Relaxed structures from a DFT study of these cases:
- an N vacancy with added H near the interface of Si3N4 on the polar faces of GaN
- an N vacancy near the interface of Si3N4 on the polar faces of GaN

They can include metastable forms and reference structures, such as a clean host or a free molecule. Learned potentials proposed many of the starting structures, and made any amorphous part.

A periodic cell (Ga75H22N145Si50, charge +1, net moment 1 μB), relaxed in r2SCAN:
292
Lattice="11.4786 0 0 -0.4415 11.4701 0 -0.2932 -0.2245 23.9293" pbc="T T T"
H 7.181 10.336 0.032
N 10.152 1.229 0.464
N 0.032 6.623 0.545
N 9.179 4.403 0.693
N 1.676 0.436 0.838
N 6.982 1.972 0.794
N 3.835 2.714 0.842
N 0.758 3.561 0.842
N 6.118 4.981 0.754
N 2.157 8.863 0.83
N 10.527 9.636 0.782
N 4.299 11.1 0.793
N 3.049 5.781 0.853
N 8.292 7.357 0.921
N 5.252 8.083 0.888
N 7.4 10.411 1.015
Ga 8.721 2.507 1.264
Ga 10.123 7.839 1.342
Ga 9.216 10.968 1.321
Ga 0.397 1.68 1.374
Ga 5.684 3.179 1.415
Ga 10.946 4.875 1.422
Ga 4.74 6.267 1.41
Ga 1.779 7.035 1.367
Ga 0.829 10.186 1.383
Ga 6.52 0.288 1.465
Ga 3.36 0.905 1.461
Ga 2.579 4.094 1.463
Ga 7.832 5.564 1.454
Ga 3.906 9.342 1.494
Ga 6.985 8.618 1.554
N 0.337 1.757 3.34
N 8.773 2.524 3.271
N 10.949 4.847 3.338
N 1.677 7.102 3.348
N 10.086 7.857 3.304
N 9.197 10.95 3.294
N 6.513 0.217 3.409
N 3.455 0.965 3.406
N 5.636 3.279 3.369
N 2.554 4.021 3.403
N 7.853 5.563 3.374
N 4.795 6.332 3.381
N 3.891 9.378 3.409
N 0.794 10.136 3.357
N 6.98 8.626 3.457
Ga 1.661 0.464 3.981
Ga 10.066 1.253 3.98
Ga 6.991 2.017 3.965
Ga 3.882 2.754 4.024
Ga 0.786 3.53 3.991
Ga 9.191 4.288 3.981
Ga 6.081 5.049 4.022
Ga 3.007 5.824 3.986
Ga -0.069 6.618 4.01
Ga 8.328 7.349 4.009
Ga 2.103 8.875 4.014
Ga 10.508 9.658 3.964
Ga 7.431 10.439 4.001
Ga 5.208 8.097 4.057
Ga 4.323 11.171 4.052
N 10.056 1.254 5.937
N 6.976 2.017 5.932
N 0.784 3.548 5.943
N 9.188 4.306 5.933
N 10.492 9.669 5.923
N 1.658 0.485 5.95
N 3.875 2.776 5.974
N 6.084 5.062 5.966
N 2.997 5.834 5.952
N -0.089 6.609 5.956
N 8.308 7.367 5.951
N 5.196 8.118 5.993
N 2.105 8.898 5.961
N 7.415 10.434 5.951
N 4.314 11.181 5.993
Ga 6.528 0.237 6.588
Ga 3.423 0.996 6.597
Ga 0.343 1.769 6.584
Ga 8.732 2.525 6.577
Ga 5.644 3.275 6.593
Ga 2.55 4.055 6.597
Ga 10.953 4.821 6.586
Ga 7.852 5.58 6.564
Ga 4.755 6.328 6.612
Ga 1.685 7.113 6.594
Ga 10.069 7.894 6.581
Ga 6.97 8.646 6.576
Ga 3.865 9.395 6.608
Ga 0.777 10.172 6.588
Ga 9.176 10.941 6.579
N 3.421 1.009 8.549
N 0.338 1.788 8.545
N 8.721 2.543 8.532
N 5.634 3.277 8.548
N 10.962 4.837 8.543
N 7.84 5.598 8.506
N 1.686 7.131 8.544
N 10.062 7.917 8.528
N 6.951 8.655 8.526
N 9.155 10.954 8.534
N 6.507 0.235 8.552
N 2.546 4.063 8.562
N 4.752 6.328 8.568
N 3.854 9.393 8.553
N 0.769 10.179 8.555
Ga 9.175 4.345 9.121
Ga -0.084 6.644 9.142
Ga 8.291 7.384 9.123
Ga 1.657 0.501 9.172
Ga 10.05 1.268 9.152
Ga 6.959 2.016 9.179
Ga 3.865 2.789 9.204
Ga 0.8 3.556 9.223
Ga 6.092 5.055 9.17
Ga 2.975 5.843 9.218
Ga 5.189 8.123 9.163
Ga 2.093 8.909 9.212
Ga 10.475 9.702 9.194
Ga 7.391 10.431 9.167
Ga 4.281 11.179 9.161
N 8.295 7.407 11.047
N 1.638 0.517 11.11
N 10.028 1.287 11.097
N 9.18 4.392 11.052
N 6.105 5.027 11.132
N -0.077 6.693 11.074
N 5.182 8.103 11.119
N 7.36 10.429 11.142
N 4.242 11.137 11.105
N 6.967 2.001 11.157
N 3.865 2.805 11.172
N 0.8 3.577 11.23
N 2.959 5.863 11.178
N 2.074 8.931 11.195
N 10.429 9.758 11.183
Ga 10.95 4.919 11.644
Ga 6.429 0.202 11.716
Ga 8.752 2.611 11.661
Ga 7.843 5.652 11.728
Ga 4.757 6.296 11.728
Ga 10.048 7.933 11.717
Ga 6.955 8.622 11.714
Ga 3.406 0.994 11.803
Ga 0.314 1.764 11.801
Ga 5.637 3.248 11.774
Ga 1.65 7.148 11.85
Ga 3.864 9.348 11.784
Ga 0.741 10.234 11.784
Ga 9.07 11.036 11.763
Ga 2.573 4.094 11.931
H 0.232 1.499 13.344
H 0.658 10.313 13.415
N 9.01 2.97 13.52
N 6.095 0.035 13.568
N 10.854 5.222 13.607
N 8.11 5.782 13.65
N 4.973 6.148 13.632
N 9.994 7.846 13.629
N 6.97 8.304 13.617
N 2.946 4.262 13.819
N 1.387 7.293 13.783
N 9.039 -0.008 13.878
N 5.605 3.158 13.881
N 3.983 8.766 13.854
H 0.05 4.55 13.991
H 2.465 0.779 14.11
H 6.575 3.447 14.066
Si 9.201 4.588 14.083
Si 8.402 7.431 14.162
Si 5.47 7.649 14.234
H 4.244 9.694 14.221
Si -0.213 6.881 14.284
H 9.354 10.931 14.332
Si 4.552 4.669 14.368
H 0.481 2.51 14.477
Si 5.72 1.373 14.649
Si 8.857 1.713 14.627
Si 6.983 11.147 14.604
Si 2.368 8.343 14.743
N 2.221 0.422 15.037
N 0.608 3.218 15.208
Si 1.151 10.332 15.209
N 7.339 1.373 15.273
Si 2.213 3.816 15.292
N 9.279 4.311 15.741
N -0.56 10.623 15.741
N 3.454 2.66 15.831
N 10.015 1.801 15.925
N 5.739 7.644 15.936
N 8.521 7.856 15.876
N 4.874 0.457 15.996
N -0.346 6.788 16.036
N 6.698 10.17 15.955
N 4.712 4.822 16.095
Si 10.66 3.405 16.189
Si 3.234 1.056 16.257
H 9.129 5.09 16.37
N 1.961 5.186 16.402
N 2.857 7.935 16.368
Si 10.972 0.612 16.474
Si 7.097 8.571 16.47
Si 9.858 7.583 16.924
Si 4.58 3.325 16.99
Si 4.469 7.868 17.004
N 1.512 10.165 17.048
Si 5.406 10.84 16.98
H 6.506 2.098 17.122
Si 3.459 5.372 17.219
Si 0.526 5.715 17.17
Si -0.121 10.164 17.402
N 11.094 4.159 17.631
N 4.368 9.539 17.58
Si 2.644 9.152 17.725
N 2.55 1.314 17.819
N 5.757 2.382 17.756
H 6.86 6.017 17.838
N 10.428 8.909 17.957
N -0.182 0.26 18.084
N 9.441 6.422 18.104
N 6.932 0.114 18.232
N 3.502 3.958 18.185
N 4.157 6.616 18.165
N 7.138 8.743 18.185
H 2.18 0.519 18.315
N 0.653 6.7 18.613
H 8.702 2.104 18.806
Si 7.968 5.961 18.803
Si 2.687 2.669 18.893
Si 7.408 10.325 18.94
Si 10.08 3.844 19.073
Si 5.928 1.26 19.184
N 9.655 2.158 19.153
N 8.383 4.392 19.348
Si 10.61 6.469 19.395
N 2.171 8.798 19.405
Si 10.338 0.645 19.547
N 9.01 10.613 19.564
Si 10.159 9.255 19.668
Si 6.534 8.086 19.754
Si 4.324 6.219 19.876
N 5.005 -0.126 19.962
N 3.891 2.219 20.03
N 1.349 2.971 19.971
Si 1.649 7.212 19.98
N 10.965 4.927 20.085
N 5.464 4.847 20.182
N 2.606 5.803 20.301
N 7.534 6.819 20.26
N 9.934 7.734 20.33
N 4.931 7.879 20.319
N 6.442 2.432 20.407
N 6.664 9.711 20.357
N 2.17 0.283 20.498
Si 7.136 4.012 20.457
Si 1.165 4.602 20.627
N 0.015 9.853 20.621
Si 1.76 10.024 20.632
Si 3.806 0.695 20.794
Si 4.919 3.311 20.751
Si 4.814 9.695 20.844
Si 1.161 1.558 21.072
N 11.017 0.896 21.19
H -0.351 10.651 21.155
Si 8.727 7.336 21.487
H 0.201 8.193 21.535
N 0.736 7.326 21.577
N 3.166 9.853 21.72
Si 7.29 10.061 21.953
N 8.386 0.26 22.153
N 7.37 4.29 22.188
N 0.795 4.793 22.33
N 8.239 8.711 22.336
N 4.506 3.61 22.394
N 9.571 5.992 22.363
N 5.556 10.131 22.436
H 7.572 0.807 22.46
N 4.094 0.927 22.466
N 1.687 2.272 22.548
N 10.124 3.011 22.53
H 5.478 6.099 22.545
Si 9.809 1.242 22.554
Si -0.141 6.203 22.663
Si 8.974 4.376 22.852
Si 5.778 4.707 22.935
Si 4.073 10.822 22.983
Si 3.434 2.387 23.056
Si 0.386 3.325 23.054
H 1.926 8.634 23.738
H 10.157 9.393 23.69
H 7.943 7.296 23.84
H 4.993 7.913 23.798

A periodic cell (Ga75H22N145Si50), relaxed in r2SCAN:
292
Lattice="11.4786 0 0 -0.4415 11.4701 0 -0.2932 -0.2245 23.9293" pbc="T T T"
H 7.201 10.344 0.026
N 10.152 1.251 0.479
N 0.034 6.636 0.539
N 9.182 4.427 0.684
N 6.992 1.983 0.81
N 3.844 2.725 0.844
N 0.762 3.574 0.847
N 6.124 4.992 0.751
N 2.161 8.87 0.829
N 10.531 9.65 0.78
N 4.307 11.105 0.792
N 1.681 0.446 0.861
N 3.052 5.787 0.868
N 8.297 7.37 0.909
N 5.256 8.09 0.887
N 7.408 10.42 1.013
Ga 8.736 2.522 1.25
Ga 10.129 7.848 1.326
Ga 9.222 10.984 1.313
Ga 0.398 1.694 1.369
Ga 5.689 3.19 1.405
Ga 10.949 4.889 1.411
Ga 7.837 5.577 1.443
Ga 4.749 6.272 1.401
Ga 1.777 7.041 1.356
Ga 0.832 10.193 1.378
Ga 6.525 0.292 1.454
Ga 3.373 0.913 1.451
Ga 2.58 4.094 1.458
Ga 6.992 8.628 1.541
Ga 3.911 9.35 1.486
N 0.342 1.757 3.346
N 8.781 2.525 3.273
N 10.954 4.847 3.337
N 1.68 7.102 3.348
N 10.091 7.857 3.3
N 9.203 10.95 3.297
N 6.52 0.214 3.407
N 3.462 0.963 3.408
N 5.642 3.279 3.37
N 2.558 4.018 3.407
N 7.859 5.564 3.371
N 4.802 6.331 3.378
N 3.896 9.376 3.409
N 0.799 10.134 3.36
N 6.986 8.624 3.451
Ga 1.667 0.463 3.973
Ga 10.072 1.252 3.978
Ga 6.999 2.015 3.953
Ga 3.888 2.752 4.02
Ga 0.789 3.529 3.988
Ga 9.196 4.287 3.976
Ga 6.088 5.048 4.015
Ga 3.013 5.822 3.974
Ga -0.066 6.616 4.004
Ga 8.335 7.348 4.003
Ga 5.216 8.094 4.049
Ga 2.108 8.873 4.01
Ga 10.512 9.656 3.961
Ga 7.438 10.436 3.994
Ga 4.33 11.169 4.045
N 10.062 1.24 5.945
N 6.985 2.004 5.93
N 0.787 3.533 5.949
N 9.193 4.293 5.935
N 3.002 5.823 5.948
N 8.316 7.355 5.949
N 10.499 9.656 5.928
N 7.423 10.42 5.949
N 1.663 0.474 5.955
N 3.881 2.765 5.976
N 6.092 5.052 5.962
N -0.085 6.596 5.957
N 5.204 8.105 5.988
N 2.109 8.886 5.963
N 4.321 11.17 5.991
Ga 6.537 0.223 6.583
Ga 3.43 0.983 6.594
Ga 0.347 1.754 6.589
Ga 8.738 2.511 6.579
Ga 5.654 3.264 6.584
Ga 2.554 4.045 6.59
Ga 10.956 4.808 6.586
Ga 7.859 5.567 6.563
Ga 4.761 6.314 6.606
Ga 1.69 7.099 6.59
Ga 10.075 7.881 6.584
Ga 6.978 8.633 6.574
Ga 3.873 9.381 6.598
Ga 0.782 10.16 6.591
Ga 9.181 10.926 6.581
N 6.518 0.209 8.547
N 8.728 2.515 8.541
N 5.646 3.26 8.539
N 10.966 4.811 8.548
N 7.85 5.573 8.505
N 1.689 7.106 8.54
N 10.07 7.894 8.534
N 6.961 8.629 8.526
N 3.864 9.368 8.541
N 9.16 10.929 8.54
N 3.429 0.989 8.553
N 0.339 1.76 8.57
N 2.545 4.043 8.559
N 4.758 6.301 8.564
N 0.774 10.162 8.567
Ga 9.18 4.319 9.133
Ga -0.078 6.618 9.149
Ga 8.298 7.356 9.131
Ga 1.671 0.478 9.178
Ga 10.042 1.234 9.166
Ga 6.959 1.99 9.179
Ga 3.877 2.781 9.19
Ga 0.803 3.537 9.22
Ga 6.104 5.034 9.175
Ga 2.981 5.821 9.219
Ga 5.197 8.097 9.158
Ga 2.105 8.882 9.203
Ga 10.476 9.678 9.211
Ga 7.397 10.403 9.181
Ga 4.296 11.149 9.15
N 10.023 1.235 11.139
N 6.962 1.965 11.147
N 3.875 2.793 11.14
N 9.189 4.351 11.06
N 6.119 5 11.134
N -0.07 6.645 11.079
N 8.304 7.364 11.051
N 5.187 8.066 11.107
N 7.363 10.389 11.149
N 4.249 11.101 11.088
N 1.667 0.497 11.152
N 2.96 5.823 11.177
N 2.09 8.893 11.171
N 10.433 9.728 11.194
N 0.799 3.528 11.266
Ga 6.435 0.166 11.729
Ga 3.46 0.988 11.735
Ga 0.306 1.719 11.704
Ga 8.732 2.578 11.69
Ga 10.944 4.883 11.68
Ga 4.763 6.263 11.732
Ga 10.056 7.894 11.725
Ga 6.957 8.576 11.724
Ga 5.645 3.224 11.784
Ga 7.857 5.613 11.762
Ga 3.876 9.309 11.783
Ga 0.757 10.178 11.788
Ga 2.585 4.06 11.95
Ga 1.657 7.117 11.851
Ga 9.056 10.975 11.855
H 3.726 1.107 13.289
H 0.763 10.279 13.367
H 0.114 1.173 13.492
N 8.96 2.912 13.527
N 6.09 0.01 13.57
N 10.89 5.137 13.644
N 4.945 6.103 13.631
N 10.003 7.773 13.62
N 6.965 8.216 13.605
N 8.141 5.716 13.68
N 2.918 4.184 13.833
N 1.393 7.28 13.77
N 3.997 8.732 13.834
N 9.014 -0.087 13.879
N 5.594 3.132 13.865
H 0.082 4.449 13.999
H 6.563 3.416 14.06
Si 9.216 4.502 14.129
H 2.608 0.826 14.172
Si 8.41 7.379 14.18
Si 5.467 7.597 14.246
H 4.273 9.652 14.212
Si -0.197 6.832 14.297
Si 4.525 4.624 14.374
H 9.327 10.917 14.427
Si 6.967 11.131 14.621
Si 5.68 1.341 14.655
Si 8.862 1.668 14.692
Si 2.384 8.329 14.726
N 2.109 0.532 15.021
Si 0.256 1.134 15.107
Si 1.196 10.299 15.241
N 7.309 1.343 15.293
N 0.694 2.876 15.329
Si 2.199 3.688 15.318
N -0.455 10.868 15.538
N 10.156 1.646 15.776
N 3.514 2.61 15.835
N 9.327 4.202 15.777
N 5.706 7.626 15.946
N 8.516 7.862 15.86
N 6.644 10.134 15.939
N 4.801 0.382 15.977
N -0.35 6.77 16.022
N 4.699 4.808 16.088
Si 10.685 3.221 16.236
Si 3.204 1.036 16.347
H 9.226 5.001 16.393
N 1.929 5.123 16.365
N 2.816 7.939 16.356
Si 7.08 8.554 16.467
Si 9.896 7.671 16.902
Si 4.588 3.322 17.002
Si 4.42 7.873 17.011
N 1.459 10.224 16.991
Si 5.371 10.802 16.987
H 6.509 2.073 17.118
Si 3.424 5.353 17.196
Si 0.495 5.668 17.154
Si -0.26 10.552 17.277
N 11.091 4.119 17.634
N 4.314 9.53 17.588
N 5.75 2.353 17.743
Si 2.557 9.195 17.705
H 6.875 6.045 17.829
N 10.429 9.089 17.803
N 2.49 1.336 17.858
N 9.465 6.475 18.064
N 4.115 6.604 18.145
N 6.897 0.091 18.214
H 1.672 0.768 18.179
N 3.501 3.957 18.184
N 7.123 8.748 18.173
N 0.069 0.29 18.393
N 0.662 6.715 18.565
Si 8.001 6.006 18.777
Si 2.673 2.677 18.913
Si 7.423 10.337 18.925
Si 10.087 3.845 19.072
Si 5.935 1.256 19.177
N 9.655 2.181 19.217
N 8.395 4.437 19.34
H 8.654 2.159 19.375
Si 10.623 6.511 19.361
N 2.136 8.826 19.394
Si 10.402 0.656 19.526
Si 10.236 9.359 19.561
N 8.995 10.648 19.563
Si 6.533 8.098 19.739
Si 4.306 6.23 19.856
N 5.013 -0.107 19.978
N 3.9 2.236 20.033
N 1.352 2.988 20.003
Si 1.639 7.23 19.953
N 10.97 4.969 20.066
N 5.46 4.868 20.178
N 7.555 6.849 20.244
N 9.952 7.813 20.239
N 2.596 5.819 20.293
N 4.928 7.881 20.297
N 6.658 9.721 20.345
N 6.464 2.463 20.381
Si 7.133 4.068 20.433
N 2.182 0.299 20.559
Si 1.157 4.623 20.622
Si 1.742 10.049 20.642
Si 4.933 3.322 20.744
N 0.022 9.825 20.725
Si 3.809 0.713 20.801
Si 4.819 9.705 20.838
Si 1.148 1.554 21.092
H -0.352 10.636 21.232
N 11.014 0.892 21.259
Si 8.771 7.404 21.43
H 0.212 8.225 21.506
N 0.727 7.335 21.554
N 3.179 9.852 21.72
Si 7.308 10.083 21.929
N 8.382 0.284 22.174
N 7.375 4.323 22.177
N 0.795 4.812 22.33
N 9.581 6.037 22.338
N 8.26 8.74 22.328
N 4.523 3.619 22.393
N 5.572 10.134 22.438
H 7.569 0.817 22.504
N 4.119 0.942 22.477
Si 9.822 1.257 22.543
N 10.126 3.04 22.541
N 1.697 2.289 22.566
H 5.473 6.119 22.552
Si -0.138 6.227 22.634
Si 8.983 4.415 22.829
Si 5.786 4.724 22.923
Si 0.391 3.343 23.049
Si 4.085 10.826 22.969
Si 3.44 2.398 23.05
H 1.929 8.646 23.736
H 10.161 9.409 23.686
H 7.956 7.308 23.825
H 4.998 7.925 23.796

A periodic cell (Ga75H22N145Si50, charge +2), relaxed in r2SCAN:
292
Lattice="11.4786 0 0 -0.4415 11.4701 0 -0.2932 -0.2245 23.9293" pbc="T T T"
H 7.192 10.325 0.029
N 10.156 1.226 0.442
N 0.028 6.622 0.551
N 9.18 4.398 0.69
N 1.679 0.432 0.848
N 6.984 1.969 0.795
N 3.833 2.714 0.845
N 0.755 3.559 0.841
N 6.118 4.981 0.76
N 2.159 8.86 0.834
N 10.531 9.633 0.782
N 4.301 11.098 0.798
N 3.048 5.779 0.862
N 8.294 7.354 0.924
N 5.253 8.081 0.891
N 7.405 10.408 1.013
Ga 8.729 2.498 1.244
Ga 10.124 7.838 1.34
Ga 9.221 10.97 1.305
Ga 0.393 1.676 1.36
Ga 5.685 3.175 1.409
Ga 10.944 4.871 1.418
Ga 4.742 6.265 1.408
Ga 1.778 7.033 1.364
Ga 0.831 10.183 1.383
Ga 6.523 0.283 1.457
Ga 3.364 0.904 1.461
Ga 2.575 4.089 1.46
Ga 7.835 5.559 1.451
Ga 6.987 8.616 1.55
Ga 3.908 9.34 1.493
N 0.341 1.752 3.339
N 8.778 2.517 3.266
N 10.953 4.842 3.338
N 10.09 7.854 3.307
N 9.203 10.946 3.292
N 6.519 0.212 3.407
N 3.459 0.961 3.412
N 5.641 3.273 3.37
N 2.558 4.015 3.405
N 7.859 5.557 3.375
N 4.801 6.327 3.382
N 1.681 7.1 3.353
N 3.895 9.374 3.414
N 0.8 10.132 3.364
N 6.985 8.622 3.457
Ga 1.666 0.462 3.974
Ga 10.071 1.25 3.969
Ga 6.998 2.011 3.954
Ga 3.888 2.751 4.019
Ga 0.79 3.525 3.983
Ga 9.195 4.28 3.971
Ga 6.087 5.042 4.013
Ga 3.013 5.818 3.974
Ga -0.065 6.612 4.001
Ga 8.332 7.343 3.999
Ga 5.215 8.092 4.049
Ga 2.108 8.872 4.012
Ga 10.512 9.656 3.958
Ga 7.436 10.436 3.99
Ga 4.33 11.168 4.045
N 10.064 1.25 5.938
N 6.984 2.009 5.934
N 0.793 3.541 5.943
N 9.195 4.298 5.931
N 3.006 5.825 5.95
N 8.315 7.359 5.947
N 10.502 9.664 5.932
N 7.422 10.43 5.95
N 1.668 0.48 5.962
N 3.884 2.769 5.976
N 6.093 5.053 5.963
N -0.083 6.601 5.955
N 5.206 8.112 5.99
N 2.112 8.893 5.974
N 4.325 11.178 5.993
Ga 6.536 0.231 6.584
Ga 3.439 0.991 6.589
Ga 0.348 1.767 6.574
Ga 8.738 2.519 6.569
Ga 5.653 3.268 6.585
Ga 2.559 4.046 6.588
Ga 10.959 4.811 6.574
Ga 7.86 5.571 6.552
Ga 4.765 6.32 6.596
Ga 1.693 7.099 6.575
Ga 10.073 7.883 6.563
Ga 6.981 8.64 6.562
Ga 3.883 9.392 6.591
Ga 0.785 10.17 6.58
Ga 9.18 10.94 6.562
N 0.346 1.787 8.55
N 8.731 2.533 8.535
N 10.97 4.827 8.54
N 7.851 5.587 8.499
N 1.695 7.111 8.538
N 10.068 7.903 8.522
N 6.968 8.649 8.519
N 3.878 9.389 8.545
N 9.162 10.953 8.529
N 6.514 0.226 8.565
N 3.445 1.002 8.556
N 5.645 3.269 8.551
N 2.559 4.05 8.563
N 4.766 6.319 8.558
N 0.78 10.179 8.595
Ga 1.681 0.534 9.143
Ga 9.183 4.336 9.115
Ga -0.08 6.628 9.122
Ga 8.295 7.369 9.111
Ga 5.209 8.111 9.149
Ga 2.133 8.881 9.147
Ga 10.455 9.684 9.146
Ga 10.058 1.262 9.153
Ga 6.97 2.012 9.17
Ga 3.88 2.785 9.208
Ga 0.81 3.558 9.221
Ga 6.106 5.047 9.159
Ga 3 5.827 9.198
Ga 7.403 10.421 9.156
Ga 4.293 11.165 9.177
N 9.19 4.384 11.049
N 8.308 7.396 11.039
N 1.678 0.536 11.131
N 10.044 1.274 11.102
N 6.119 5.014 11.124
N -0.075 6.682 11.066
N 5.204 8.091 11.092
N 7.385 10.423 11.142
N 4.254 11.115 11.139
N 6.976 1.995 11.171
N 3.873 2.788 11.182
N 0.815 3.575 11.236
N 2.981 5.859 11.168
N 2.1 8.913 11.18
N 10.434 9.75 11.2
Ga 0.767 10.221 11.406
Ga 6.457 0.202 11.652
Ga 8.769 2.606 11.667
Ga 10.951 4.904 11.652
Ga 7.852 5.641 11.732
Ga 4.788 6.297 11.732
Ga 10.047 7.91 11.712
Ga 6.967 8.61 11.704
Ga 3.442 0.991 11.836
Ga 0.315 1.772 11.82
Ga 5.644 3.25 11.77
Ga 1.658 7.131 11.756
Ga 3.896 9.301 11.842
Ga 9.076 11.041 11.801
Ga 2.593 4.09 11.926
H 0.253 1.502 13.35
H 3.56 1.013 13.41
N 9.017 2.954 13.515
N 6.088 0.02 13.598
N 10.848 5.228 13.613
N 5.053 6.148 13.62
N 9.998 7.857 13.623
N 6.973 8.33 13.603
N 8.124 5.783 13.651
H 4.926 10.763 13.67
N 2.943 4.392 13.822
N 1.443 7.218 13.818
N 4.001 8.731 13.758
N 9.058 -0.043 13.896
N 5.594 3.149 13.904
H 0.032 4.551 14.029
H 1.949 6.332 14.036
H 6.57 3.433 14.069
Si 9.188 4.566 14.095
Si 8.382 7.441 14.162
Si 5.431 7.713 14.205
Si -0.287 6.862 14.321
H 0.519 2.619 14.423
Si 4.58 4.716 14.38
H 9.368 10.893 14.384
Si 5.682 1.428 14.709
Si 8.946 1.695 14.652
Si 2.543 8.48 14.679
Si 7.034 11.15 14.667
N 0.618 3.336 15.147
N 7.355 1.366 15.21
Si 2.219 3.885 15.289
N 1.685 0.599 15.416
Si 1.111 10.339 15.369
N 10.832 10.469 15.645
N 9.261 4.237 15.747
N 10.219 1.734 15.82
N 3.422 2.709 15.811
N 4.743 0.462 15.929
N 5.714 7.663 15.914
N 8.487 7.854 15.867
N -0.386 6.781 16.043
N 6.633 10.173 15.958
N 4.71 4.845 16.105
Si 0.014 0.668 16.176
Si 10.683 3.37 16.177
Si 3.088 1.14 16.26
N 2.868 7.957 16.297
H 9.083 4.992 16.401
N 1.963 5.248 16.393
Si 7.064 8.571 16.469
Si 9.802 7.564 16.936
Si 4.557 3.347 16.991
Si 4.454 7.901 16.983
Si 5.319 10.849 16.975
N 1.361 9.972 17.077
H 6.517 2.142 17.155
Si 3.454 5.402 17.23
Si 0.51 5.72 17.181
Si -0.316 10.133 17.337
N -0.368 4.165 17.607
N 4.3 9.56 17.581
N 5.718 2.38 17.739
H 6.839 6.01 17.844
Si 2.586 9.104 17.753
N -0.131 0.272 17.933
N 2.578 1.345 17.878
N 10.306 8.88 17.969
N 9.418 6.389 18.103
N 6.869 0.122 18.203
N 3.485 3.981 18.183
N 4.123 6.663 18.161
N 7.101 8.752 18.174
H 2.09 0.574 18.31
N 0.633 6.723 18.608
H 8.688 2.119 18.841
Si 7.943 5.951 18.815
Si 2.693 2.696 18.929
Si 7.389 10.35 18.912
Si 10.081 3.854 19.047
N 9.676 2.176 19.064
Si 5.887 1.264 19.191
Si 10.394 0.658 19.378
N 8.375 4.387 19.355
Si 10.59 6.479 19.395
N 2.169 8.784 19.439
N 9.006 10.655 19.498
Si 10.122 9.267 19.676
Si 6.527 8.102 19.753
Si 4.311 6.241 19.882
N 4.989 -0.123 19.971
N 3.901 2.227 20.044
N 1.351 2.99 19.981
Si 1.627 7.216 20
N 10.959 4.935 20.072
N 5.451 4.86 20.179
N 2.592 5.812 20.301
N 7.518 6.828 20.259
N 9.917 7.737 20.336
N 4.925 7.895 20.321
N 6.666 9.731 20.342
N 6.436 2.438 20.398
N 2.16 0.288 20.505
Si 7.134 4.01 20.461
Si 1.152 4.612 20.633
N -0.011 9.863 20.616
Si 1.736 10.03 20.641
Si 3.792 0.696 20.806
Si 4.919 3.325 20.765
Si 4.799 9.702 20.846
N 11.003 0.913 21.115
Si 1.143 1.562 21.063
H -0.371 10.697 21.104
Si 8.711 7.339 21.491
H 0.18 8.199 21.543
N 0.717 7.332 21.587
N 3.153 9.859 21.728
Si 7.281 10.072 21.943
N 8.378 0.263 22.144
N 7.362 4.289 22.19
N 0.782 4.799 22.333
N 8.225 8.719 22.332
N 4.501 3.617 22.404
N 9.559 5.993 22.367
N 5.549 10.134 22.432
H 7.575 0.806 22.487
N 4.088 0.931 22.475
Si 9.811 1.238 22.495
N 1.675 2.27 22.547
N 10.12 3.01 22.517
H 5.479 6.105 22.554
Si -0.156 6.206 22.668
Si 8.97 4.373 22.847
Si 5.775 4.711 22.941
Si 0.378 3.325 23.05
Si 4.066 10.823 22.984
Si 3.424 2.389 23.058
H 1.928 8.635 23.742
H 10.169 9.392 23.69
H 7.945 7.291 23.843
H 4.994 7.913 23.8
